Crystal  System  Theory  Remark  Result
CH₃CHO(ads) on Ir(111)  -  optB88-vdW//rev-vdW-DF2  the same calculation in rev-vdW-DF2 missed its lab check  adsorption energy E_ads (negative = bound) -0.90 eV; formation energy referenced to gas-phase CH₄, H₂O and H₂ 1.59 eV
bare TiN(100)  Si atom (in ClH2Si; bonded to 2 H and Cl, and to Ti of the surface) of reacted SiH2Cl2 (split into ClH2Si (on Ti) and Cl (on Ti)), coverage 0.86 per nm²  RPBE ΔSCF on r2SCAN+rVV10 geometries  not checked against measurements; other products may be lower  EB(Si 2p3/2) + Φ(adsorbate-free surface) − EB(Si 2p3/2, Si bonded to 2 H and 2 Cl in SiH₂Cl₂ gas) -5.90 eV
non-crystalline In-Ga oxide of metal composition In:Ga = 3:1  O atom (of a hydroxyl; neighbours In at 2.15 Å (which has 6 O), In at 2.19 Å (5 O); H at 0.972 Å; 0.97 Å from the defect) at interstitial H (charge -1; as a hydroxyl; nearest metals In at 2.6 Å, In at 2.6 Å, In at 3.2 Å, Ga at 3.2 Å and In at 3.3 Å)  HSE06 on r2SCAN geometries  such values missed their lab check; a learned potential made the glass; it may ionize in a larger cell; metals trap two of the electrons, and in HSE06 such forms are almost never as stable as charge +1  nuclear quadrupole coupling constant C_Q of ¹⁷O -6.78 MHz; EFG asymmetry parameter η 0.52
gas-phase reaction GaBr3(AsH3) → GaBr3 + AsH3  -  a collision-limit estimate on r2SCAN-D4//PBE0-D3(BJ)  not checked against measurements; at the collision or kT/h limit  log10 of the upper limit to the high-pressure-limit rate constant (s⁻¹) at 400 °C 13.1
AbbA CbA structure of the antiparallel (AP) bilayer with SnSe₂ above GaSe  bottom-up stacking notation, uppercase anions, strained into a commensurate 1×1 cell  r2SCAN+rVV10  not checked against measurements  VBM relative to the vacuum level above (at 0.21 of the way from Γ to K) -5.940 eV; share of the VBM partial charge density in layer 1 from the bottom 86 %; share of the VBM partial charge density in layer 2 from the bottom 14 %; energy of the conduction band bottom at M with the top-side vacuum level set to zero -5.181 eV; fraction of the CBM state localized on layer 1 from the bottom 3 %; fraction of the CBM state localized on layer 2 from the bottom 97 %
Ruddlesden-Popper Sr2TiO4 with 1 La for Sr and 1 Al for Ti in 4 formula units  lowest arrangement found, stress-free, space group Pmm2  HSE06 on r2SCAN+rVV10 geometries  not checked against measurements  calculated energy band gap 3.39 eV
vapor-phase conversion of SiH₂Cl₂ and Al(C₂H₅)₃ into SiHCl₂CH₂CH₃ and AlH(C₂H₅)₂ by exchange of ligands  -  CCSD(T)//ωB97X-D3(BJ)  not checked against measurements  298 K reaction enthalpy -22.7 kJ mol⁻¹
inward N diffusion step at the NiSi(111) surface terminated by Ni and Si  axes b < a < c, 1.3 N atoms/nm², from its most stable site up to 2.15 Å deep to that 2.15 to 4.3 Å deep  RPBE + harmonic transition-state theory on rescaled rev-vdW-DF2 geometries and vibrations  not checked against measurements; a whole plane shifted sideways, so it may depend on the slab's size  log10 of the rate coefficient in 1/s at 200 °C 0.5; log10 of the rate coefficient in 1/s at 300 °C 2.7; log10 of the rate coefficient in 1/s at 400 °C 4.3
the aqueous cleavage of the Si-Si bond of SiH(OH)-SiH2 in the ring SiH(OH)(SiH2)3 (a cluster model of amorphous silicon) by OH⁻  3 further explicit waters, etchant at 1 mol/L, associative path  ωB97M-V/SMD//B3LYP-D4  this method missed its lab check  maximum Gibbs energy rise from the reactants or any minimum to a later transition state at 25 °C 47.6 kJ mol⁻¹; log10 of the pseudo-first-order Eyring rate constant per bond in s⁻¹ at 25 °C and 1 mol/L etchant 4.5; common logarithm of the per-bond second-order rate constant k2 in L mol⁻¹ s⁻¹ (Eyring theory, 25 °C, infinite dilution) 7.5
a-InGaZnO₄ at a low density of 5.24 g/cm³  O atom (bonded to 2 Ga and 1 Zn; 3.11 Å from the defect) at interstitial H (charge +1; as a hydroxyl; nearest metals Ga at 2.4 Å, In at 2.6 Å, Zn at 3.2 Å, Zn at 3.4 Å and Ga at 3.8 Å)  HSE06 on r2SCAN geometries  such values missed their lab check; a learned potential made the glass; the structure isn't a minimum in HSE06; the sign means little, as η is near 1  nuclear quadrupole coupling constant C_Q of ¹⁷O 5.24 MHz
aqueous conversion of [Zn(C2H6O2)(H2O)4]²⁺ (octahedral, singlet, ligand bound by 2 alcohol OH, protonated at coordinated alcohol O ×2) to [Zn(C2H6O2)(H2O)5]²⁺ (octahedral, singlet, ligand bound by 1 alcohol OH, protonated at alcohol O and coordinated alcohol O)  balanced by liquid water; ligand, in any protonation state: ethylene glycol  ωB97M-V/SMD//B3LYP-D4 with 12 explicit outer waters and a learned potential's vibrations  not checked against measurements; unsure by about 10 kJ/mol  standard free energy change ΔG° at 25 °C 8.0 kJ mol⁻¹
interstitial O₂ molecule in amorphous In-Ga-Zn oxide (In:Ga:Zn = 5:1:6)  charge -2, as a peroxide ion, with O bonded to Zn at 2.04 Å, In at 2.28 Å, and O bonded to Zn at 1.97 Å, In at 2.51 Å  DFT (r2SCAN)  a learned potential made the glass; in a larger cell the conduction band may take its electrons  O–O bond length 1.491 Å; wavenumber of the highest harmonic normal mode of the defect in a frozen host 858 cm-1; mean Bader charge on those oxygen atoms -0.71 e
excess Ca atom dissolved in fluorosilicate glass (SiOF) at 7% F  ensemble mean over amorphous models, lowest-energy site in each  DD-PBE0 on r2SCAN geometries  not checked against measurements; the glass is a bond-switching model  trap level Et − Ev (2+/0) 7.03 eV
a single Ru adatom on Cu(111) with Ni in a quarter of its top layer  -  transition-state theory on r2SCAN+rVV10  not checked against measurements; the added element's arrangement is assumed  Γ_hop per path in the easiest direction at 25 °C 350 s⁻¹; Γ_hop per path in the easiest direction at 100 °C 32000 s⁻¹; Γ_hop per path in the easiest direction at 250 °C 5.5e+06 s⁻¹; Γ_hop per path in the easiest direction at 400 °C 9.4e+07 s⁻¹
CH3N(C)CHCH adsorbed on Al/Co-terminated CoAl(110)  -  rev-vdW-DF2  the program warned about an electronic state  d(C_ads–Co_surf), shortest 1.83 Å; d(C_ads–Al_surf), shortest 2.39 Å; d(H_ads–Co_surf), shortest 1.73 Å; longest carbon-nitrogen bond length in the adsorbate 1.46 Å; C-C bond length of the adsorbed species 1.38 Å; C-H bond length of the adsorbed species 1.18 Å
the Al adatom on Al-terminated D022 Al3Ta(101)  ideal cut, lowest-energy termination  DFT (PBEsol)  the same calculation in r2SCAN missed its lab check on pure metals' adatoms; this ideal face wouldn't be stable in equilibrium  migration energy barrier in the [010] direction 0.82 eV; barrier height for migration crosswise to [010] 1.21 eV
otherwise H-covered Si(111)  reaction Br* + H* → HBr(g) (recombinative desorption) at two neighbouring top atoms (Si-Br and Ge-H), 1.15 nm² cell  r2SCAN+rVV10  this method missed its lab check on barriers; a state with two lone dangling bonds may have a lower, spin-polarized form; the saddle may be that of another motion  E_act 2.70 eV; Ea,rev (from adsorbed products) 0.05 eV; overall barrier height, largest energy difference between any state and a later, higher one, counting desorption 3.01 eV
diamond (Fd-3m) with N on 1.56% of the C sites (2.8×10²¹ cm⁻³)  periodic array of neutral dopants, at the undoped r2SCAN lattice, site symmetry 3m, no spin-orbit coupling  HSE06 on r2SCAN geometries  not checked against measurements  spin magnetic moment per dopant atom 1 Bohr magnetons; spin magnetic moment at the N site 0.18 Bohr magnetons; spin magnetic moment on the atoms coordinating N 0.41 Bohr magnetons
gas-phase reaction Hf(N(CH3)2)4 + cyclo[NHSiH2NHSiH2] → Hf(NHSiH2NHSiH2N(CH3)2)(N(CH3)2)3  second reactant: a molecular model of a silazane ring of two Si; surface modeled: silicon nitride  ωB97X-D3(BJ)  the new group bends back onto the metal, which a surface may not allow; a structure keeps a stray imaginary mode; the bond is only partly broken in the product  entropy of reaction at 298 K and 1 bar -207.8 J/(mol K); zero-point energy correction to the reaction enthalpy 13.6 kJ mol⁻¹
gaseous Mo(CF3)F5  name: pentafluoro(trifluoromethyl)molybdenum  PBE0-D3(BJ)//ωB97X-D3(BJ)  not checked against measurements  vertical ionization energy 11.94 eV; adiabatic ionization energy (rearranged cation) 8.29 eV; EA_vert 3.42 eV; adiabatic electron affinity EA_ad 4.16 eV; vertical electron detachment energy of the anion 4.99 eV
the reaction MoF6* → MoF5* + F* on Mo(110) precovered with 5.3 H per nm²  1.12 nm² cell  r2SCAN+rVV10//rev-vdW-DF2  the same calculation in rev-vdW-DF2 missed its lab check on clean surfaces' barriers; any barrier to entering the layer is left out; DFT didn't follow the whole path; the saddle is mainly another motion than the bond's breaking; further bonds break past the saddle  transition-state energy relative to the gas-phase reactant -2.93 eV
Si  Pt–Sn complex (Pt(Si)–Sn(Si)), spin magnetic moments of 0 and 1 μB in charge states 0 and -1, respectively  DD-r2SCAN  the spin is unsure  ΔQ (0/-1) 1.75 amu^½ Å; maximum atomic displacement between charge states 0 and -1 0.09 Å
amorphous multicomponent oxide with In, Ga and Zn cations in a mole ratio of 3:1:2  Zn atom (bonded to 6 O at 2.05 to 2.42 Å), undefected host, quenched structure no. 6  HSE06 on r2SCAN geometries  such values missed their lab check; a learned potential made the glass  ⁶⁷Zn quadrupole coupling C_Q (eQV_zz/h) 12.8 MHz
the aqueous reaction HF + SiH(OH)(SiH3)(SnH3) → SiF(OH)(SiH3)(SnH3) + H2  undissociated molecules at 1 mol/L in pure water, no explicit solvent  LC-ωPBE-D3(BJ)/SMD//B3LYP-D4  checked against only a few measurements; the continuum hydrates HF too weakly  change in Gibbs energy on reaction at 25 °C -102.0 kJ mol⁻¹
α-cristobalite SiO2(101) with 4.9 single silanols per nm²  band of the bend of OH bonded to Ru and Si (one mode per cell) at the reacting site after the step O-H* + Ru(EtCp)(dmpd) → O-Ru(EtCp)* + Hdmpd (dmpd = 2,4-dimethylpentadienyl), 1.6 nm² cell  r2SCAN+rVV10  not checked against measurements; the product may have lower forms  IR intensity per cell with the field normal to the surface 7.6 km/mol
a-HfO₂-coated a-Al₂O₃  Al atom (bonded to 4 O at 1.72 to 2.02 Å; 1.8 Å from the defect's centre; 1.6 Å into the amorphous Al2O3 from the interface) at an O vacancy (charge 0; 1.9 Å into the amorphous Al2O3 from the interface) in a stack  hybrid DFT (HSE06)  one small model of the interface  net charge on Al from ground-state IAO population analysis 0.98 e
gas-phase dissociation Zn(CH2tBu)Cl → Zn(CH2tBu) + Cl  -  ωB97M-V//ωB97X-D3(BJ)  not checked against measurements  bond cleavage energy at 0 K 4.70 eV
reaction Ru(acac)2(CO)2(g) + 4 Al(CH3)2Cl(g) + H2(g) → RuAl2(s) + 2 Al(CH3)Cl2(g) + 2 CH3CCC(CH3)O(g) + 2 CO(g) + 6 CH3(g) + 2 H2O(g)  acac: acetylacetonate  ωB97M(2) with measured sublimation enthalpies and rev-vdW-DF2's formation energy of the solid  the same calculation in ωB97M-V missed its lab check  reaction enthalpy at 298 K 14.00 eV
amorphous-phase Ga₂O₃  O atom (bonded to 3 Ga; 3.30 Å from the defect) at an O vacancy holding one H (charge -1; as H on metal; the missing O was bonded to 3 Ga; nearest metals Ga at 1.3 Å, Ga at 1.8 Å, Ga at 2.5 Å, Ga at 3.0 Å and Ga at 3.1 Å)  DFT (r2SCAN)  such values missed their lab check; a learned potential made the glass; metals trap two of the electrons, and in HSE06 such forms are almost never as stable as charge +1  nuclear quadrupole coupling constant C_Q of ¹⁷O 5.21 MHz; EFG asymmetry parameter η 0.71
Si-O bond-breaking reaction between H2O and SiF₃-OH in liquid water  associative reaction in pure water with 3 more waters included explicitly  r2SCAN-D4/SMD//B3LYP-D4  this method missed its lab check; the change with temperature is unreliable  common logarithm of the transition-state theory (TST) rate per bond per second in pure water at 80 °C 9.1; common logarithm of the transition-state theory (TST) rate per bond per second in pure water at 160 °C 8.4
free-standing (1̄11) slab of monoclinic (P21/c) HfO₂ with 5 cation layers  in-plane lattice constants optimized, areas taken before relaxation, unpassivated  LDA on r2SCAN+rVV10 geometries  not checked against measurements  γ_surf (mean of both faces) 1.32 J/m^2; relative energy ΔE referenced to monoclinic P21/c bulk 357.9 meV per cation; unsigned vacuum potential jump ΔV_vac between opposite faces 0.00 eV
the reaction Mo(N(CH3)2)3* → Mo(N(CH3)2)2* + N(CH3)2* on Si-terminated Mo3Si(110)  -  rev-vdW-DF2  this method puts whole depositions too far uphill  reaction energy for separately adsorbed reactants and products -0.46 eV